AgCuAl (P3m1, No. 156)
functional: DFT-LDA
bulk modulus: 130 GPa

ScAgSn (F-43m, No. 216)
functional: GGA-PBEsol
bulk modulus: 87 GPa

MgZnO2 (P3m1, No. 156), +0.75% equibiaxial strain in (0001)
functional: GGA-PBEsol
bulk modulus: 128 GPa

BN (Fmm2, No. 42), +1.5% equibiaxial strain in (010)
functional: rev-vdW-DF2
bulk modulus: 119 GPa
experimental value: unstrained BN (c-BN, F-43m): bulk modulus = 398.6 GPa

HfNbN2 (P-6m2, No. 187)
functional: r2SCAN meta-GGA
bulk modulus: 300 GPa

Rh2CuAl (P4/mmm, No. 123)
functional: DFT-LDA
bulk modulus: 234 GPa

InGa2AlP4 (P-4m2, No. 115)
functional: GGA-PBEsol
bulk modulus: 80 GPa

KLiBr2 (P4/mmm, No. 123)
functional: GGA-PBEsol
bulk modulus: 20 GPa